[r2SCAN] Y₃Ge₅ in P6̄2m: theoretical density = 6.07 g/cc, energy relative to the most stable decomposition products = -1 meV atom⁻¹, N(E_F) = 0.41 per eV per atom
[r2SCAN+rVV10] OsSb₂Te in P2₁/c: theoretical density = 9.19 g/cc, energy relative to the most stable decomposition products = -33 meV atom⁻¹, atomisation energy per atom = 4.31 eV/atom
[r2SCAN+rVV10] SrMg₅As₄ in P2/m: theoretical density = 3.50 g/cc, energy relative to the most stable decomposition products = 23 meV atom⁻¹, atomisation energy per atom = 3.27 eV/atom
[vdW-DF3-opt2] Cs₅Ag₂Cl₄ in P4/mmm: theoretical density = 4.66 g/cc, energy relative to the most stable decomposition products = 40 meV atom⁻¹, N(E_F) = 0.11 per eV per atom
[r2SCAN] BaAgSn₃ in I4mm: theoretical density = 6.88 g/cc, energy relative to the most stable decomposition products = -8 meV atom⁻¹, atomisation energy per atom = 3.38 eV/atom, N(E_F) = 0.24 per eV per atom
[r2SCAN] Sn₅AsSe₄ in I4/m: theoretical density = 6.18 g/cc, atomisation energy per atom = 3.25 eV/atom, N(E_F) = 0.306 per eV per atom
[r2SCAN] K2Mg2TeO6 in C2/m: theoretical density = 3.83 g/cc, energy relative to the most stable decomposition products = -34 meV atom⁻¹, atomisation energy per atom = 4.33 eV/atom
[PBEsol] Co₂AlB₂ in Cmmm: theoretical density = 6.30 g/cc, N(E_F) = 0.62 per eV per atom
[PBEsol] MgZnP2 in P4/mmm: theoretical density = 3.72 g/cc, N(E_F) = 0.59 per eV per atom
[r2SCAN] KCuCdS₂ in I4̄m2: theoretical density = 4.16 g/cc, energy relative to the most stable decomposition products = 76 meV atom⁻¹, atomisation energy per atom = 3.13 eV/atom
[r2SCAN] RuSbAs in Pmn21: theoretical density = 8.61 g/cc, energy relative to the most stable decomposition products = 23 meV atom⁻¹, atomisation energy per atom = 4.25 eV/atom [measured: RuSbAs (loellingite, Pnnm): density 8.45 g/cm³ (298 K)]
[r2SCAN] Mg3Rh3Pb in R-3m: theoretical density = 7.93 g/cc, energy relative to the most stable decomposition products = -12 meV atom⁻¹, N(E_F) = 0.15 per eV per atom